| compound | symmetry | case | method | remark | result |
|---|---|---|---|---|---|
| CeBiO2Te | P21/m | - | MACE-MPA-0 (machine-learned potential) | - | arithmetic mean of the Voigt and Reuss shear moduli 16.54 GPa; Young's modulus (Voigt–Reuss–Hill average) 42.11 GPa; polycrystalline Poisson's ratio ν (Hill average) 0.273; longitudinal acoustic velocity (polycrystalline average) 2.748 km/s; transverse elastic wave velocity in the polycrystal 1.535 km/s; Debye characteristic temperature from elastic data 176.2 K |
| AgAu3Sn | C2/c | - | BEEF-vdW | - | mean density of states in a window of roughly ±0.2 eV centred on E$_{F}$ 0.322 states/eV per atom |
| hexagonal Al$_{2}$PtTa$_{6}$ | P-62m | - | TASK | - | calculated electronic band gap 0.00 eV |
| orthorhombic Al$_{4}$CuMn$_{3}$ | Pmmm | biaxially strained by -1.2% in the (001) plane | BLYP | - | mean density of states in a window of roughly ±0.2 eV centred on E$_{F}$ 0.800 states/eV per atom; degree of spin polarisation around E$_{F}$ -50.38 %; maximum local spin moment 1.829 Bohr magnetons |
| monoclinic K$_{2}$O$_{5}$Sn$_{2}$ | C2/m | - | mBJ | doubtful | hole effective mass (harmonic mean over directions) 6.707 mₑ |
| hexagonal NbRh$_{3}$ | P6$_{3}$/mmc | - | MACE-MPA-0 (machine-learned potential) | - | enthalpy of formation -0.51 eV per atom |
| cubic FeMoV$_{2}$ | Fm-3m | - | BLYP | - | bulk modulus B 207 GPa |
| Mn2CuPb | F-43m | - | DFT (LDA) | - | net magnetic moment μ 0.12 μ_B/atom |
| orthorhombic AlCu$_{6}$Ti$_{5}$ | Immm | biaxially strained by +0.8% in the (010) plane | DFT (r2SCAN) | - | mean density of states in a window of roughly ±0.4 eV centred on E$_{F}$ 0.675 states/eV per atom; degree of spin polarisation around E$_{F}$ 16.83 %; maximum local spin moment 0.965 Bohr magnetons; E$_{strained}$ − E$_{unstrained}$ 0.749 meV atom⁻¹; average in-plane stress (tensile positive) 1.029 GPa |
| NaAlO2 | P63/mmc | - | DFT-PBEsol | - | V/N 11.2 Å3/atom |
| orthorhombic Al$_{5}$AsN$_{3}$P | Imm2 | - | PET-MAD-S 1.6 (machine-learned potential) | without LO-TO splitting | top zone-centre optical mode 678 1/cm |
| tetragonal Al$_{4}$CoFe$_{3}$ | P4/mmm | under 4 GPa | DFT-PBEsol | - | relative change in volume ΔV/V$_{0}$ -1.972 % |